DFT results

Crystal; Space group; Case; Theory; Remark; Result
polar Pca2₁ HfO2 containing Be on 3.12% of cation sites together with compensating O-site vacancies on 1.56% of O sites; -; epitaxially strained to the (001) plane of the polar phase at -2% biaxial strain, in its own lowest-energy orientation, single Hf31BeO63 SQS; r2SCAN; not checked against measurements; energy difference from the polar Pca2_1 film, E − E_film(Pca2_1) -18.7 meV per formula unit
SiCl3/Rh(100); -; -; rev-vdW-DF2; some starts fell apart, so it may be short-lived; "Bader charge on the adsorbate (net) 0.05 e; adsorption-induced work function change at a coverage of one adsorbate per 1.16 nm² -0.05 eV; highest harmonic vibrational frequency of the adsorbate 517 cm^-1"
am-Ga2O3; -; "O atom (bonded to 3 Ga; 3.01 Å from the defect) at an O vacancy holding one H (charge +1; as H on metal; the missing O was bonded to 3 Ga; nearest metals Ga at 1.7 Å, Ga at 1.9 Å, Ga at 2.8 Å, Ga at 2.9 Å and Ga at 3.2 Å)"; r2SCAN; "not checked against measurements; a learned potential made the glass; without the cell's charged background, about 0.2 eV higher per unit of positive charge; with the core hole its sign may differ"; "ΔE_B(O 1s, initial state) with respect to the pristine-film O average -0.43 eV; O 1s binding energy shift without final-state effects, relative to the same atom in the absence of the defect 0.06 eV"
O vacancy with 2 N in place of 2 O beside it near the interface of Al2O3 on As-terminated In0.5Ga0.5As(001); -; a-Al2O3 region, 1.0 Å from interface 1 (top face of As-terminated In0.5Ga0.5As(001) facing Al2O3); TASK; "one site in one model; one charge is only metastable; the glass itself may hold the carrier; includes a wider rearrangement of the stack; its depth differs with its charge; the same calculation in HSE06 missed its lab check"; E(0/-2) − E_V, with E_V of In0.5Ga0.5As 1.31 eV
cubic Sc2O3; Ia-3; interstitial H, net spin 0 μB at charge +1 and 1 μB at charge 0; DD-r2SCAN; one charge is never the lowest (negative U); "generalized coordinate change ΔQ, charge states +1/0 2.83 amu^½ Å; largest shift in atomic position between the relaxed +1 and 0 charge states 1.84 angstrom"
V_P near the interface of pseudomorphic In0.5Ga0.5As on InP(001); -; interface 1, 5.2 Å into InP, 4×In coordination; HISS; "one site in one model; the same calculation in HSE06 missed its lab check"; "effective Hubbard correlation energy U of the defect at charge +2 -0.31 eV; effective Hubbard correlation energy U of the defect at charge +1 1.10 eV; effective Hubbard correlation energy U of the defect at charge 0 -0.15 eV"
GaP; -; substitutional Mg on the Ga site neighboring substitutional Cd on the Ga site, charge -1, spin 1/2, about Cs symmetry, nucleus: Mg with 4 P at 2.45 to 2.49 Å, part of the defect, 2.49 Å from the atom with the most spin; HSE06; -; "²⁵Mg NQCC 5.67 MHz; quadrupolar asymmetry parameter η_Q 0.18; ∫(ρ↑ − ρ↓) dV over the atom's Voronoi cell 0.029 electrons; site-projected net spin of s character (PAW sphere) -0.001 electrons; p-orbital spin population in the atom's PAW sphere 0.004 electrons; d-projected spin magnetization within the atom's PAW sphere 0.002 electrons"
reaction Hf(N(CH3)2)4(NH2)* + H* → Hf(N(CH3)2)3(NH2)* + HN(CH3)2* on Hf/N-terminated HfN(100); -; -; r2SCAN+rVV10//rev-vdW-DF2; "the same calculation in rev-vdW-DF2 missed its lab check; a much lower path may exist"; transition-state energy relative to the separately adsorbed reactants 2.26 eV
a-InGaO (In:Ga = 2:1); -; "Ga atom (bonded to 4 O; 2.94 Å from the defect) at an O vacancy (charge +2; the missing O was bonded to 3 In; nearest metals In at 2.3 Å, In at 2.6 Å, Ga at 2.9 Å, In at 3.3 Å and Ga at 3.4 Å)"; r2SCAN; "such values missed their lab check; a learned potential made the glass"; "NQCC C_Q for Ga-71 19.0 MHz; η_Q 0.52"
hexagonal La2O3; -; substitutional Be on the La site, dopant-favourable growth limit, (Δμ_Be, Δμ_La) = (-4.85, -7.53) eV with respect to the elements; r2SCAN with HSE06 band edges; not checked against measurements; "formation energy in the +2 charge state with the Fermi level at the valence band maximum 0.66 eV; formation energy in the +1 charge state with the Fermi level at the valence band maximum 1.52 eV; formation energy in the -1 charge state with the Fermi level at the valence band maximum 4.12 eV; defect formation energy E^f for a mid-gap Fermi level 1.48 eV"
reaction Ir(MeCp)(chd)* → Ir(chd)* + (MeCp)* on Ir(111) precovered with 5.6 NH per nm²; -; 1.61 nm² cell, chd: 1,3-cyclohexadiene; optB88-vdW//rev-vdW-DF2; "the same calculation in rev-vdW-DF2 missed its lab check on clean surfaces' barriers; the layer has a lower arrangement that the search missed; the search may have missed a lower arrangement of the layer; DFT didn't follow the whole path"; "E_a from the adsorbed reactant 1.84 eV; E_TS − E(gas-phase reactant) 0.63 eV"
baddeleyite (ZrO2); -; substitutional Se on the O site, 3-coordinate O site, mean O–Zr bond length 2.09 Å, spin-only moments 0 μB (charge +2) and 1 μB (charge +1), charge +2 in a higher-lying local minimum; DD-r2SCAN; "it has rearranged away from the named sites; one charge is never the lowest (negative U); such barriers missed their lab check, and real ones can be far lower"; Marcus barrier height for electron trapping at the defect with charge +2 0.13 eV